## monoclinic Ga2AuAg7Sb [Cm]
LDA results
volume: 16.6 Å³ per atom